Computed values

alpha-alumina, calcium–germanium defect pair (Ca_Al–Ge_Al), ground-state configuration in each charge state by DFT-HSE06 (remark: the supercell may bias an open shell's anisotropy; not checked against measurements) -> strain derivative of the defect formation energy, dE_f/dε, for biaxial tension in the (001) plane, q = +2, E_F at the VBM -215 meV/%, strain derivative of the defect formation energy for uniaxial stress along [100] (tensile strain positive), charge state +2, E_F at the VBM, minimum over defect orientations -96 meV/%, max ∂E_form/∂ε for [100] uniaxial stress, tension positive, maximum taken over orientations, charge state q = +2, ε_F = VBM -42 meV/%